Computed values

r2SCAN run on amorphous oxide of Ga and Zn in the atomic ratio 1:5, 60 Zn atoms, quenched, defect-free, sample ID 3 (remark: not checked against measurements; a learned potential made the glass) finished: atom-to-atom spread (1σ) of the initial-state Zn 1s shift = 0.35 eV, minimum initial-state Zn 1s binding energy shift relative to the mean = -0.76 eV, maximum initial-state Zn 1s binding-energy shift relative to the mean over these atoms = 1.10 eV